orthorhombic F1 H2 K3 (Immm)
functional: r²SCAN
B0: 20 GPa

rhombohedral Au1 Ni1 Pd2 (R-3m)
functional: r²SCAN
volume per atom: 14.8 Å3/atom